1. RbCdZrF7 (Cmcm), Hg substituting for Cd (HgCd), 1 in 4: r2SCAN+D3(BJ)-ATM calculated maximum gap around the Fermi energy 4.730 eV, calculated HOMO-LUMO energy gap ΔE_HL 4.730 eV
2. calcium metagermanate wollastonite (P-1), Mn substituting for Ge (MnGe) (site 2 of 3), 1 in 6: DD-r2SCANH calculated maximum gap around the Fermi energy 5.143 eV, calculated HOMO-LUMO energy gap ΔE_HL 5.143 eV, total spin magnetic moment of the cell 3 μB, maximum local spin moment 2.621 μB
3. AlBN2 (P-4m2), neutral B self-interstitial (B_i), 32-atom cell: DFT-r2SCAN calculated maximum gap around the Fermi energy 2.030 eV, calculated HOMO-LUMO energy gap ΔE_HL 0.000 eV
4. hexagonal gallium sesquisulfide, Mn substituting for Ga (MnGa) (site 1 of 2), 1 in 12: DFT-HSE06 calculated maximum gap around the Fermi energy 1.518 eV, calculated HOMO-LUMO energy gap ΔE_HL 1.424 eV, total spin magnetic moment of the cell 4 μB, maximum local spin moment 4.406 μB; vs experiment: undoped Ga2S3 (Cc): band gap = 3.4 eV